## Ti$_{6}$Ga$_{2}$C (Fm$\bar{3}$m), (111) slab, 9.4 Å thick film
PBEsol results
density of states within about 0.2 eV of the Fermi level: 1.269 states/eV per atom
spin polarisation near the Fermi level: 17.97 %
largest spin moment on one atom: 0.420 μB

## BaYCo$_{4}$P$_{4}$ (P4/mmm), (101) slab, 10.6 Å thick film
PBEsol results
density of states within about 0.2 eV of the Fermi level: 0.611 states/eV per atom

## Pt3O4 (Pm-3n), (111) surface, 8.1 Å film
SOGGA results
density of states within about 0.2 eV of the Fermi level: 0.848 states/eV per atom

## full-Heusler HfNi2Sn (Fm-3m)
optB86b-vdW results
density of states within about 0.2 eV of the Fermi level: 0.525 states/eV per atom
mean Fermi velocity: 4.035 10⁵ m/s

## Hf$_{2}$Au$_{3}$ (P4/nmm), (100) slab, 5.3 Å thick film
r2SCAN results
density of states within about 0.2 eV of the Fermi level: 0.691 states/eV per atom

## BaZn2InSn (P4/nmm), (100) surface, 9.3 Å film
HSE06 results
remark: doubtful
density of states within about 0.2 eV of the Fermi level: 0.324 states/eV per atom

## V$_{8}$Au (I4/mmm)
r2SCAN+D3(BJ)-ATM results
density of states within about 0.2 eV of the Fermi level: 0.947 states/eV per atom

## Fe$_{2}$CoNi$_{2}$ (R$\bar{3}$m), (0001) slab, 10.1 Å thick film
r2SCAN results
density of states within about 0.2 eV of the Fermi level: 0.838 states/eV per atom
spin polarisation near the Fermi level: -65.99 %
largest spin moment on one atom: 2.894 μB

## WMoSi$_{2}$ (P4mm), (110) slab, 11.2 Å thick film
MS-PBEl results
density of states within about 0.2 eV of the Fermi level: 0.490 states/eV per atom

## Mn$_{2}$Fe$_{2}$Co (R$\bar{3}$m), (10$\bar{1}$1) slab, 8.4 Å thick film
PBEsol results
remark: doubtful
density of states within about 0.2 eV of the Fermi level: 1.330 states/eV per atom
spin polarisation near the Fermi level: -19.04 %
largest spin moment on one atom: 2.652 μB

## Sr$_{3}$Al$_{2}$Sn$_{2}$ (Immm), (100) slab, 4.5 Å thick film
r2SCAN results
density of states within about 0.2 eV of the Fermi level: 1.249 states/eV per atom

## Fe$_{4}$GaAl$_{5}$ (P4/mmm), (110) slab, 8.2 Å thick film
HSE12 results
density of states within about 0.2 eV of the Fermi level: 0.138 states/eV per atom
spin polarisation near the Fermi level: -2.67 %
largest spin moment on one atom: 2.997 μB

## Mg$_{6}$Bi$_{2}$N (Fm$\bar{3}$m), (111) slab, 20.8 Å thick film
PBEsol results
density of states within about 0.2 eV of the Fermi level: 0.217 states/eV per atom

## Hf2Co3Ge, (10-10) film, about 9 Å thick (on the ordered crystal's own axes), with Mn for the outermost Co
HISS results
density of states within about 0.2 eV of the Fermi level: 0.235 states/eV per atom
spin polarisation near the Fermi level: 2.06 %
largest spin moment on one atom: 4.295 μB

## LaPtAlSi2 (I4mm)
BEEF-vdW results
density of states within about 0.2 eV of the Fermi level: 0.369 states/eV per atom

## Ti$_{2}$RuB$_{2}$ (P4/mbm), (100) slab, 11.6 Å thick film
LDA results
density of states within about 0.2 eV of the Fermi level: 0.623 states/eV per atom

## PtTe5 (Cmmm), (100) surface, 8.2 Å film
PBEsol results
remark: doubtful
density of states within about 0.2 eV of the Fermi level: 0.612 states/eV per atom

## Y$_{3}$ZnGa$_{2}$ (P$\bar{3}$m1), (10$\bar{1}$0) slab, 8.6 Å thick film
HSE06 results
density of states within about 0.2 eV of the Fermi level: 0.486 states/eV per atom

## quaternary Heusler CrFeCoGe (F$\bar{4}$3m), (110) slab, 8.0 Å thick film
PBEsol results
remark: doubtful
density of states within about 0.2 eV of the Fermi level: 1.046 states/eV per atom
spin polarisation near the Fermi level: 57.65 %
largest spin moment on one atom: 2.365 μB

## YbGa2Al2 (I4/mmm)
HSE06 results
density of states within about 0.2 eV of the Fermi level: 0.255 states/eV per atom

## Ti$_{4}$Pt$_{5}$Zn (P4/mmm), (110) slab, 7.9 Å thick film
r2SCAN results
density of states within about 0.2 eV of the Fermi level: 0.866 states/eV per atom

## Pd3Au3Cu2 (Immm), (100) surface, 9.8 Å film
PBEsol results
density of states within about 0.2 eV of the Fermi level: 0.522 states/eV per atom

## AgGa3Al (P63mc), (10-10) surface, 10.2 Å film
HSE06 results
remark: doubtful
density of states within about 0.2 eV of the Fermi level: 0.289 states/eV per atom

## TiAuAl (I4mm), (110) surface, 10.4 Å film
MGGAC results
density of states within about 0.2 eV of the Fermi level: 0.712 states/eV per atom